{"formula": "TiVMoSnS8", "sg": "P2/m", "xc": "LDA", "average DOS within approximately ±0.4 eV of the Fermi level [states/eV per atom]": 0.592, "spin polarisation near the Fermi level [%]": 26.49, "maximum site-projected spin moment [Bohr magnetons]": 0.961}
{"formula": "PdNi2Ga", "sg": "P4/mmm", "case": "+0.8% biaxial strain in the (110) plane", "xc": "PET-OMat-S (machine-learned potential)", "E_strain [meV per atom]": 1.356, "average of the two in-plane principal stresses (tension taken as positive) [GPa]": 2.141}
{"formula": "In8NP7", "sg": "P-4m2", "xc": "HSE", "theoretical minimum direct band gap [eV]": 0.706}
{"formula": "CuCd2AlSe4 (copper cadmium aluminum selenide)", "sg": "I-42m", "xc": "GGA-PBEsol", "E_form [eV per atom]": -0.57}
{"formula": "BaMnZnF6 (barium manganese zinc fluoride)", "sg": "P312", "xc": "PBEsol+U", "remark": "without LO-TO splitting", "maximum zone-center phonon frequency (no LO-TO splitting) [cm^-1]": 435}
{"formula": "Ba4SSe3", "sg": "Pmmm", "xc": "LDA", "remark": "doubtful: it includes the strain energy of another functional's geometry", "E_form [eV per atom]": -2.09}
{"formula": "SrCuBiTe3", "sg": "P21/m", "xc": "GGA-PBEsol", "remark": "doubtful", "static dielectric constant κ": 29.9}
{"formula": "MgCuP (magnesium copper phosphide)", "sg": "P-62m", "xc": "LDA", "average DOS within approximately ±0.2 eV of the Fermi level [states/eV per atom]": 0.039}